According to r2SCAN+U shifted to the HSE06 gap, MgV4O10 (P-1) has an onset of direct absorption at 1 per μm of 3.25 eV, a calculated onset above band gap of 0.02 eV, an onset of direct absorption at 10 per μm of 3.38 eV, a direct absorption at 589 nm of 0.00 per μm and an efficiency of an ideal solar cell 0.5 μm thick by direct absorption of 2.5 %.
At the r²SCAN level, L12 Pt₃Er shows a wavelength (dip in reflectance) of 740 nm and a reflectance (dip in reflectance) of 44 %.